{"compound": "Al3 As2 Ga1 P2", "space_group": "#6", "system": "+1.6% uniaxial strain along [001]", "method": "GGA-PBEsol", "mean atomic volume [Å³/atom]": 21.8}